First-principles data

[DFT-LDA] disilver selenide (Ag2Se) [Cmcm] (remark: doubtful: it includes the strain energy of another functional's geometry): energy difference ΔE with respect to the P212121 phase = 34.01 meV atom⁻¹